germanium by PBE → mean density of states in a window of roughly ±0.4 eV centred on E$_{F}$ 0.032 states/eV per atom
TaNb in Pm-3m by LDA → mean density of states in a window of roughly ±0.4 eV centred on E$_{F}$ 1.285 states/eV per atom, VRH shear modulus G 49.87 GPa, E$_{Hill}$ 138.7 GPa
B$_{4}$TaZn in Pmmm by PBE → mean density of states in a window of roughly ±0.4 eV centred on E$_{F}$ 0.172 states/eV per atom
ScNi2Si2 in I4/mmm, Co substituting for Ni, 25% Co by WC → mean density of states in a window of roughly ±0.4 eV centred on E$_{F}$ 0.663 states/eV per atom, spin polarization P close to the Fermi level 0.13 %, M$_{tot}$ per cell 0.844 μB, largest atomic spin magnetic moment 0.498 μB
NiMn in P4/mmm, Cu substituting for Ni, 1 in 18 by PBEsol → mean density of states in a window of roughly ±0.4 eV centred on E$_{F}$ 0.910 states/eV per atom, M$_{tot}$ per cell 0.000 μB, largest atomic spin magnetic moment 2.691 μB
S$_{2}$Se$_{6}$TaW$_{2}$Zr in Pm by r2SCAN+D3(BJ) → mean density of states in a window of roughly ±0.4 eV centred on E$_{F}$ 0.441 states/eV per atom, energy of mixing ΔE$_{mix}$ (reference states: TaW$_{2}$ZrS$_{8}$ and TaW$_{2}$ZrSe$_{8}$, both in space group Pmm2) 11.61 meV atom⁻¹
Nb$_{3}$S$_{4}$ in P6$_{3}$/m, neutral Nb interstitial, 28 atoms per supercell by LDA → mean density of states in a window of roughly ±0.4 eV centred on E$_{F}$ 0.444 states/eV per atom
In6N5P in P3m1, Sn substituting for In (site 6 of 6), 5.56% Sn by PBE+D3 → mean density of states in a window of roughly ±0.4 eV centred on E$_{F}$ 0.086 states/eV per atom
Ir$_{7}$Sc$_{4}$Si$_{6}$ in Im$\bar{3}$m by LAK → mean density of states in a window of roughly ±0.4 eV centred on E$_{F}$ 0.388 states/eV per atom
alpha-nickel(II) sulfide, Au dopant on a Ni site, Au doping level: 8.33% by RPBE → mean density of states in a window of roughly ±0.4 eV centred on E$_{F}$ 0.813 states/eV per atom
GeSb$_{2}$Se$_{2}$Te$_{2}$ in R$\bar{3}$m by optB88-vdW → mean density of states in a window of roughly ±0.4 eV centred on E$_{F}$ 0.273 states/eV per atom
Co2PtPdSi2 in P-4m2, Cu substituting for Co (site 2 of 2), 12.5% Cu by WC → mean density of states in a window of roughly ±0.4 eV centred on E$_{F}$ 0.424 states/eV per atom
CaCu$_{2}$O$_{3}$ in Pmmn, Al dopant on a Cu site, sublattice concentration 1/8 by PBE+D3(BJ) → mean density of states in a window of roughly ±0.4 eV centred on E$_{F}$ 0.298 states/eV per atom
MnNi$_{2}$P$_{2}$Sc in Pmc2$_{1}$ by PBEsol → mean density of states in a window of roughly ±0.4 eV centred on E$_{F}$ 0.547 states/eV per atom, spin polarization P close to the Fermi level -1.98 %, largest atomic spin magnetic moment 2.930 μB
Ga$_{3}$O$_{6}$Ti in R3 by r²SCAN → mean density of states in a window of roughly ±0.4 eV centred on E$_{F}$ 0.267 states/eV per atom, spin polarization P close to the Fermi level 96.95 %, largest atomic spin magnetic moment 0.871 μB
Al$_{23}$Nb$_{4}$W$_{4}$Zn in I4/mmm by r²SCAN → mean density of states in a window of roughly ±0.4 eV centred on E$_{F}$ 0.312 states/eV per atom